First-principles data

Sb4Te3 (R-3m), tellurium-site sulfur (S_Te) (3-fold site), 16.7% S doping by r²SCAN → lattice parameter a 4.270 Å, c 42.84 Å, ⟨d⟩ from the doped site to its 3 NNs 2.754 Å, atomic volume change ΔΩ/Ω_0 -3.364 %
Cs5CuBi2 (R-3m) by r²SCAN → lattice parameter a 6.564 Å, c 30.14 Å
Ti3AlC2 (P63/mmc), Pt substituting for Al, 1 in 8 by r²SCAN → lattice parameter a 3.062 Å, c 18.63 Å, ⟨d⟩ from the doped site to its 12 NNs 2.964 Å, atomic volume change ΔΩ/Ω_0 -0.456 %
ScHf2Rh4Zn (R-3m), zinc-site aluminum (Al_Zn), 1-in-4 replacement by r²SCAN → lattice parameter a 4.489 Å, c 22.07 Å, ⟨d⟩ from the doped site to its 14 NNs 2.905 Å, atomic volume change ΔΩ/Ω_0 0.245 %
Mn3Co4Al (I4/mmm), aluminum-site gallium (Ga_Al), 1-in-4 replacement by GGA-PBEsol → lattice parameter a 3.966 Å, c 11.30 Å, ⟨d⟩ from the doped site to its 8 NNs 2.464 Å, atomic volume change ΔΩ/Ω_0 0.046 %
FePS (P21/c), iron-site manganese (Mn_Fe), 1-in-12 replacement by r²SCAN → lattice parameter a 5.512 Å, cell parameter along the b axis 5.505 Å, c 5.556 Å, ⟨d⟩ from the doped site to its 6 NNs 2.270 Å, atomic volume change ΔΩ/Ω_0 0.742 %
Pd2CuSn (P4/mmm), Ga substituting for Sn, 1 in 8 by r²SCAN → lattice parameter a 3.965 Å, c 7.740 Å, ⟨d⟩ from the doped site to its 12 NNs 2.734 Å, atomic volume change ΔΩ/Ω_0 -1.250 %
Cs2MgCdBi2 (P-4m2) by r²SCAN → lattice parameter a 5.039 Å, c 9.182 Å
Zn3N2 (Ia-3), zinc-site indium (In_Zn), 1-in-24 replacement by r²SCAN → lattice parameter a 9.793 Å, ⟨d⟩ from the doped site to its 4 NNs 2.188 Å, atomic volume change ΔΩ/Ω_0 2.396 %
Hf2NbTi2C5 (R-3m) by r²SCAN → lattice parameter a 3.179 Å, c 38.76 Å
InAl3PAs3 (Pmm2) by r²SCAN → lattice parameter a 4.048 Å, cell parameter along the b axis 4.050 Å, c 11.48 Å
PdCoSn4 (P4/mmm) by r²SCAN → lattice parameter a 4.419 Å, c 6.439 Å, crystal density 8.454 g/cm³, average nearest-neighbor distance ⟨d_NN⟩ 2.701 Å, mean Co–neighbor distance (8 nearest neighbors) 2.684 Å
Cd3Zn2SeTe4 (F222) by r²SCAN → lattice parameter a 6.272 Å, cell parameter along the b axis 6.273 Å, c 31.64 Å
tetragonal Heusler Rh2CoSb, cobalt-site copper (Cu_Co), 1-in-8 replacement by r²SCAN → lattice parameter a 4.043 Å, c 7.142 Å, ⟨d⟩ from the doped site to its 12 NNs 2.762 Å, atomic volume change ΔΩ/Ω_0 0.168 %
ScNi7 (P-6m2) by GGA-PBEsol → lattice parameter a 5.048 Å, c 4.088 Å
NaLaTl2I6 (R3), sodium-site lithium (Li_Na), 1-in-4 replacement by r²SCAN → lattice parameter a 8.509 Å, c 21.58 Å, ⟨d⟩ from the doped site to its 6 NNs 3.109 Å, atomic volume change ΔΩ/Ω_0 -1.494 %
Co3Cu4Al (P3m1), copper-site manganese (Mn_Cu) (site 3 of 4), 6.25% Mn doping by r²SCAN → lattice parameter a 2.554 Å, c 16.60 Å, ⟨d⟩ from the doped site to its 12 NNs 2.565 Å, atomic volume change ΔΩ/Ω_0 0.783 %
In4P2AsSb (I-4), Ge substituting for As, 1 in 5 by r²SCAN → lattice parameter a 6.121 Å, c 12.19 Å, ⟨d⟩ from the doped site to its 4 NNs 2.617 Å, atomic volume change ΔΩ/Ω_0 0.030 %
TaGaOCl4 (C2) by r2SCAN+rVV10 → lattice parameter a 12.22 Å, cell parameter along the b axis 3.872 Å, c 7.060 Å, crystal density 4.256 g/cm³, average nearest-neighbor distance ⟨d_NN⟩ 2.302 Å, interaxial angle β in the conventional cell 107.4 °
Ta2RhAl3 (P63/mmc), V substituting for Ta, 1 in 12 by r²SCAN → lattice parameter a 5.141 Å, c 7.933 Å, ⟨d⟩ from the doped site to its 16 NNs 2.980 Å, atomic volume change ΔΩ/Ω_0 -0.510 %
W2SSeTe2 (P3m1), sulfur-site phosphorus (P_S), 1-in-4 replacement by r2SCAN+D3(BJ) → lattice parameter a 3.386 Å, c 13.28 Å, ⟨d⟩ from the doped site to its 3 NNs 2.437 Å, atomic volume change ΔΩ/Ω_0 -0.591 %
AgCrTeF2 (P2/m), fluorine-site sulfur (S_F), 1-in-12 replacement by GGA-PBEsol → lattice parameter a 3.987 Å, cell parameter along the b axis 5.734 Å, c 3.856 Å, ⟨d⟩ from the doped site to its 2 NNs 2.254 Å, atomic volume change ΔΩ/Ω_0 0.894 %
Ba3Fe2SnO9 (P4/mmm) by r²SCAN → lattice parameter a 4.020 Å, c 11.97 Å
Hf3Co2Zn3 (P31m) by r²SCAN → lattice parameter a 6.770 Å, c 3.229 Å
Bi2Al4O9 (Pbam), Hg substituting for Al (6-fold site), 1 in 8 by r²SCAN → lattice parameter a 7.802 Å, cell parameter along the b axis 8.360 Å, c 5.824 Å, ⟨d⟩ from the doped site to its 6 NNs 2.227 Å, atomic volume change ΔΩ/Ω_0 6.046 %
Ca2AgGa5 (P21/m) by GGA-PBEsol → lattice parameter a 4.234 Å, cell parameter along the b axis 9.122 Å, c 8.592 Å
CuPS3 (P42/mnm), phosphorus-site tin (Sn_P), 1-in-8 replacement by r²SCAN → lattice parameter a 5.304 Å, c 15.19 Å, ⟨d⟩ from the doped site to its 4 NNs 2.408 Å, atomic volume change ΔΩ/Ω_0 1.317 %
Cs2PdS2 (Cmc21), palladium-site platinum (Pt_Pd), 25% Pt doping by HSE → lattice parameter a 3.707 Å, cell parameter along the b axis 12.71 Å, c 12.86 Å, ⟨d⟩ from the doped site to its 4 NNs 2.386 Å, atomic volume change ΔΩ/Ω_0 -0.071 %
Cs2SeS2 (Cmc21), As substituting for S, 1 in 12 by HSE → lattice parameter a 7.938 Å, cell parameter along the b axis 11.21 Å, c 8.394 Å, average distance from the impurity site to its closest neighbour 2.307 Å, atomic volume change ΔΩ/Ω_0 1.752 %
InAl3As2Sb2 (P3m1), arsenic-site germanium (Ge_As) (next to 4 Al), 1-in-8 replacement by r²SCAN → lattice parameter a 4.222 Å, c 14.17 Å, ⟨d⟩ from the doped site to its 4 NNs 2.473 Å, atomic volume change ΔΩ/Ω_0 -0.174 %
Y5Si3 (P63/mcm), Cd substituting for Si, 1 in 18 by r²SCAN → lattice parameter a 8.478 Å, c 6.419 Å, ⟨d⟩ from the doped site to its 11 NNs 3.252 Å, atomic volume change ΔΩ/Ω_0 0.904 %
Ta2NbIr (P42/mmc), iridium-site silver (Ag_Ir), 1-in-8 replacement by r²SCAN → lattice parameter a 5.171 Å, c 5.116 Å, ⟨d⟩ from the doped site to its 12 NNs 2.919 Å, atomic volume change ΔΩ/Ω_0 0.559 %